Computed values

Nb8Mn12Be3Al (space group No. 10) / r2SCAN / volume: 14 A^3/atom
BaZrSnO5 (space group No. 166) / r2SCAN / volume: 14 A^3/atom
SrFeSi2O6 (space group P21/c) / r2SCAN+U / volume: 12 A^3/atom
La6Co5GeC5 (space group P-1) / r2SCAN / volume: 17 A^3/atom
Ti3Sb4 (space group No. 220) / r2SCAN+rVV10 / volume: 21 A^3/atom
In3WO6 (space group P-1) / r2SCAN+rVV10 / volume: 14 A^3/atom
CaNiN2 (space group Ibam) / r2SCAN / volume: 16 A^3/atom
Nd2Tb4O8(O2) (space group No. 8) / r2SCAN / volume: 14 A^3/atom
V2MoO7 (space group No. 2) / r2SCAN+U+rVV10 / volume: 11 A^3/atom
YAuF6 (space group No. 12) / r2SCAN+rVV10 / volume: 14 A^3/atom
BaCaSi4 (space group No. 62) / LAK / volume: 27 A^3/atom
TiCrGe (space group No. 129) / r2SCAN / volume: 15 A^3/atom
MgNiAl5 (space group No. 139) / r2SCAN / volume: 16 A^3/atom
spinel ZnSc2O4 / r2SCAN / volume: 12 A^3/atom
ZnSn2SiO5 (space group No. 107) / r2SCAN+rVV10 / volume: 13 A^3/atom
Li2PtS3 (space group P-31m) / r2SCANh / volume: 16 A^3/atom